Computed values

## MgCdSe2 in Pna21, temperature: 300
HSE06 results
component of the lattice thermal conductivity tensor along c at room temperature (DFT-HSE06, BTE): 5.74 W/(m·K)

## Cu2ZnSiSeS3 in Cm, monoclinic, temperature: 300
HSE06 results
component of the lattice thermal conductivity tensor along c at room temperature (DFT-HSE06, BTE): 5.65 W/(m·K)

## Bi2MgO6 in P4_2/mnm, tetragonal, temperature: 300
HSE06 results
component of the lattice thermal conductivity tensor along c at room temperature (DFT-HSE06, BTE): 15.09 W/(m·K)

## ZnAlAsS in R3m, rhombohedral, temperature: 300
HSE06 results
component of the lattice thermal conductivity tensor along c at room temperature (DFT-HSE06, BTE): 17.86 W/(m·K)

## AlSiTe3 in P-31m, trigonal, temperature: 300
HSE06+D3 results
component of the lattice thermal conductivity tensor along c at room temperature (DFT-HSE06, BTE): 1.72 W/(m·K)

## InSiO3 in P-31m, trigonal, temperature: 300
HSE06 results
component of the lattice thermal conductivity tensor along c at room temperature (DFT-HSE06, BTE): 20.09 W/(m·K)

## Cu2CdSnTe2S2 in C2, temperature: 300
HSE06 results
component of the lattice thermal conductivity tensor along c at room temperature (DFT-HSE06, BTE): 4.02 W/(m·K)

## Ba3CdNb2O9 in P-3c1, trigonal, temperature: 300
HSE06 results
component of the lattice thermal conductivity tensor along c at room temperature (DFT-HSE06, BTE): 1.43 W/(m·K)

## ordered Mg0.2Hg0.8Te in I-4, tetragonal, temperature: 300
HSE06 results
component of the lattice thermal conductivity tensor along c at room temperature (DFT-HSE06, BTE): 0.88 W/(m·K)

## ceria (CeO2), temperature: 300
HSE06 results
component of the lattice thermal conductivity tensor along c at room temperature (DFT-HSE06, BTE): 13.36 W/(m·K)
lab value: thermal conductivity = 12.1 W/(m K) (cubic)

## K2PdAs2 in Cmcm, temperature: 300
HSE06 results
component of the lattice thermal conductivity tensor along c at room temperature (DFT-HSE06, BTE): 0.84 W/(m·K)

## AlAsO3 in Pnma, orthorhombic, temperature: 300
HSE06 results
component of the lattice thermal conductivity tensor along c at room temperature (DFT-HSE06, BTE): 4.49 W/(m·K)